Simulation summary

ωB97M-V/SMD//B3LYP-D4 with no outer waters predicts that Co(C<sub>6</sub>H<sub>12</sub>NO<sub>4</sub>)(H<sub>2</sub>O)<sub>2</sub>⁺ (aq) (distorted octahedral, quartet, ligand bound by 2 alcohol OH, 1 amine N and 1 carboxyl O, protonated at coordinated alcohol O ×2; ligand, in any protonation state: bicinate) has a WBI of the Co–O bond to the ligand's carboxyl group of 0.22, a lowest Wiberg bond order from Co to the ligand's alcohol OH of 0.14, a highest Wiberg bond order from Co to the ligand's alcohol OH of 0.15, a WBI(Co–N_amine) of 0.18, a Co–O<sub>w</sub> Wiberg bond index (min) of 0.13 and a max. WBI(Co–OH2) of 0.16.